Simulation summary

The initial uptake of tetrakis(tert-butoxo)hafnium with no inhibitor on bare Cu(111) versus 4H-SiC(0001), with one OH on each top Si atom (p_precursor = 10 Pa) was studied in transition-state theory on optB88-vdW//r2SCAN+rVV10 (no better than guessing on published processes) (remark: r2SCAN+rVV10 missed its lab check on sticking probabilities; first steps on ideal surfaces, not a film's selectivity; the limits are for a further step that takes 1 s or no time; this approach missed its lab check on selectivity), where its lower-bound log₁₀ uptake-rate ratio, Cu(111)/hydroxylated SiC, at 250 °C equals 1.2, its lower-bound log₁₀ uptake-rate ratio, Cu(111)/hydroxylated SiC, at 350 °C equals -0.4, its upper limit of lg of the ratio of uptake rates, Cu(111) over hydroxylated SiC, at 250 °C equals 4.2 and its upper limit of lg of the ratio of uptake rates, Cu(111) over hydroxylated SiC, at 350 °C equals 4.0.